Computed values

According to PBEsol, Fe2AlV (space group Cmmm) has a highest zone-centre vibration of the computed cell of 418.0 cm⁻¹.
According to r2SCAN, Zr6C3N2 (space group C2/m) has a density of states within about 0.4 eV of the Fermi level of 0.295 states/eV per atom.
According to PBEsol, Cs2K2OAt2 (space group I4/mmm) (at the lattice parameters of Cs2Rb2OAt2) (remark: doubtful) has a static dielectric constant of 10.
According to r2SCAN, Mg3Zn2Te5 (space group I-4m2) (+1.5% uniaxial deformation along [001]) has a static dielectric constant of 9.
According to PBEsol, MnFe2Al3 (space group Cmmm) has a volume of 14 Å³/atom.
According to r2SCAN, NaCaCdInBr6 (space group R3) has a static dielectric constant of 11.
At the PBEsol level, LiBeAs (space group P6_3/mmc) (remark: without LO-TO splitting) shows a highest zone-center phonon of 616 cm-1.
At the r2SCAN+D3(BJ)-ATM level, BaHfAs2O8 (space group C2/m) shows a lowest optical phonon at the zone centre (negative if imaginary) of 28.90 cm⁻¹, a mean electronic relative permittivity of 3.063 and a long-wavelength refractive index (mean over directions) of 1.750.